[DFT-HSE06] monoclinic O2Zr [P2_1/c], C_O–Hf_Zr pair, charge -1, spin 1/2, on the O site with 4 Zr at a mean 2.21 Å, about C1 symmetry, nucleus: Zr with 6 O at 2.06 to 2.33 Å and 1 C at 2.19 Å, 2.19 Å from the atom with the most spin (remark: this charge is never the stable one): ⁹¹Zr quadrupole coupling constant CQ = -26.6 MHz, asymmetry parameter η = 0.64, site spin magnetisation (Voronoi-cell integration) = 0.024 electrons, net s-electron spin within the atom's projector augmented-wave sphere = 0.005 electrons, p-projected spin magnetization within the atom's PAW sphere = 0.004 electrons, d-projected spin magnetization within the atom's PAW sphere = 0.009 electrons